Computed values

- CoNi$_2$Cu$_2$ (10$\bar{1}$0) surface in P$\bar{3}$m1, 8.6 Å thin film: PBEsol magnetic moment 0.60 Bohr magnetons per atom
- Tl$_2$MnSnCl$_6$ (10$\bar{1}$0) surface in R$\bar{3}$, 8.6 Å thin film: PBEsol (remark: not the ground state) magnetic moment 0.50 Bohr magnetons per atom
- Co$_3$Pd (10$\bar{1}$0) surface in P6$_3$/mmc, 8.9 Å thin film: HISS (remark: doubtful: the result may owe much to the strain of another method's geometry) magnetic moment 1.58 Bohr magnetons per atom
- α-TeVO4 in P21/c, (001) surface, 6.0 Å film: PBEsol magnetic moment 0.17 Bohr magnetons per atom
- Cs$_2$NiCl$_5$ (100) surface in I4mm, 10.8 Å thin film: PBEsol magnetic moment 0.12 Bohr magnetons per atom
- Ta$_2$NiS$_4$ in P$\bar{3}$m1, two-dimensional (2D) nanosheet, 1-layer-thick film: LDA magnetic moment 0.00 Bohr magnetons per atom
- Co$_4$Pt$_5$Cu (101) surface in P4/mmm, 10.6 Å thin film: r2SCAN magnetic moment 1.02 Bohr magnetons per atom
- SrLaCoH$_6$ (110) surface in F$\bar{4}$3m, 7.7 Å thin film: PBEsol (remark: doubtful) magnetic moment 0.11 Bohr magnetons per atom